Simulation summary

1. MgPtAgGa (space group F-43m), Li substituting for Mg, 1 in 8: HISS density of states N(E) averaged over approximately EF ± 0.4 eV 0.262 states/eV per atom
2. In5Te2Se2S (space group R3m), P-on-S substitution (P_S), 1 of 4 replaced: PET-OMat-S (machine-learned potential) substitution energy E_sub 0.61 eV
3. BaCu2HfSe4 (space group I222), (100) surface, 12.6 Å film: r²SCAN EA 3.79 eV
4. VIr2Al8 (space group Immm), (001) slab, film 16.6 angstroms in thickness: TM WF 4.69 eV
5. beta-Ti3Au (space group Pm-3n), Fe-on-Ti substitution (Fe_Ti), 1 of 24 replaced: PBEsol density of states N(E) averaged over approximately EF ± 0.4 eV 1.007 states/eV per atom, spin polarisation in the vicinity of the Fermi level -0.35 %, M_tot per cell 0.443 μ_B, maximum site-projected spin moment 0.836 μ_B
6. scandium orthoaluminate perovskite (space group Pnma), Co-on-Sc substitution (Co_Sc), 1 of 8 replaced: evGW@r2SCAN calculated highest occupied to lowest unoccupied eigenvalue gap 4.699 eV
7. Nb8RuAl3C4 (space group Imm2), neutral vacancy on the Nb sublattice (V_Nb) (site 2 of 4), 32 atoms per supercell: r²SCAN average nearest-neighbor outward relaxation at the defect site 0.011 Å, maximum displacement of a host atom from its unrelaxed position 0.166 Å
8. Ta4V2Si5 (space group C2/c), Sb substituting for Si (next to 3 Si, 5 Ta and 2 V), 1 in 20: PBEsol substitution energy E_sub 2.28 eV
9. LiVSe2 (space group R3m), (11-20) slab, film 16.8 angstroms in thickness: LDA EA 4.49 eV
10. BeZnSi2P4 (space group Ama2): r2SCAN+rVV10 (remark: doubtful: it includes the strain energy of another functional's geometry) E_f -0.34 eV/atom
11. ScTaO4 (space group P2/m): HSE06+D3(BJ) calculated width of the largest electronic gap close to EF 5.010 eV, calculated highest occupied to lowest unoccupied eigenvalue gap 5.010 eV
12. MgZn2Al2 (space group I4/mmm), (100) slab, film 11.6 angstroms in thickness: optB86b-vdW WF 4.42 eV
13. TiSn3S8 (space group P3m1), neutral S antisite on the Sn site (S_Sn) (site 3 of 3), 48 atoms per supercell: r2SCAN+D3(BJ) (remark: doubtful: the cells may differ in a second way, such as a distortion that only some of them made, so their differences needn't come from the stated change) maximum displacement of a host atom from its unrelaxed position 0.189 Å
14. HfTa3WC5 (space group I4mm), (110) slab, film 8.9 angstroms in thickness: r2SCAN+SOC WF 3.51 eV
15. Y3NiCu2Al3 (space group P31m): PBEsol density of states N(E) averaged over approximately EF ± 0.4 eV 0.741 states/eV per atom
16. Zr6PtSb2 (space group P31m), In substituting for Sb, 1 in 12: r2SCAN+SOC density of states N(E) averaged over approximately EF ± 0.4 eV 0.704 states/eV per atom